Simulation summary

According to PBEsol, ordered K0.4Li0.6Br in C2/m, No. 12 has a calculated widest gap in the density of states around E_F of 4.422 eV and a calculated occupied-unoccupied gap of 4.422 eV.
At the PBEsol level, Ti2Ta2N3 in Fmmm, No. 69 shows a volume of 11.1 Å3/atom.
At the HSE06 level, the (100) surface of Ta5Mo in C2/m (14.7 Å film) (remark: doubtful: it includes the strain energy of another functional's geometry) shows an E_surf of 2.64 J/m^2.
According to vdW-DF-cx, NaCu2N in P4/mmm, No. 123 (remark: doubtful: it includes the strain energy of another functional's geometry) has a ΔE_mix vs. Pm-3m Cu3N and Pm-3m Na3N of -139.7 meV atom⁻¹.
At the r2SCAN+SOC level, Ca substituting for Sr (3-fold site) in Sr5Pt2Sn in I4/mcm (5% Ca) shows a density of states within about 0.4 eV of the Fermi energy of 0.537 states/eV per atom.
According to PBEsol, BaPt2Ga2 in P4/nmm, No. 129 has a softest optical mode frequency at q = 0 (negative if unstable) of 42.90 cm⁻¹.
According to HISS, the (11-20) surface plane of Sc2Au4ZnGa in R-3m, No. 166 (t_film = 6.9 Å) (remark: doubtful) has a density of states within about 0.2 eV of the Fermi energy of 0.355 states/eV per atom.
At the HSE06 level, neutral Pt_Sn in ScRuPtSn in I-4m2, No. 119 (supercell of 32 atoms) shows a density of states within about 0.4 eV of the Fermi energy of 0.272 states/eV per atom.
According to optB88-vdW, Zn substituting for Pt in TiPtSi in P63mc (1 in 12) has a density of states within about 0.4 eV of the Fermi energy of 0.471 states/eV per atom.
At the HSE12s level, a (101) film of Zr5Ga3 (about 7 Å thick, with Al for the outermost Ga) shows a workfunction of 3.77 eV.
According to PBEsol, neutral V_Fe in FeCoAl2 in P4/mmm, No. 123 (32-atom supercell at +2.25% (001) epitaxial strain) has an average outward displacement of the defect's nearest neighbors of 0.013 Å and a maximum change in position of a host atom of 0.086 Å.
At the r²SCAN level, the (001) surface of MgScZr in P4/nmm (13.4 Å film) shows an E_surf of 1.63 J/m^2.